Computed values

The calcium-fluorine pair (CaY–FO) in cubic yttrium oxide (charge +1, spin 1/2, on the Y site with 6 O at a mean 2.28 Å, about C1 symmetry, nucleus: Y with 6 O at 2.16 to 2.55 Å, 2.55 Å from the atom with the most spin) was studied in r²SCAN on HSE06 geometries (remark: the isotropic part lacks core polarization), where its isotropic HFCC of ⁸⁹Y equals 8.27 MHz and its ⁸⁹Y dipolar hyperfine coupling constant T (A∥ = A_iso + 2T) equals -1.82 MHz.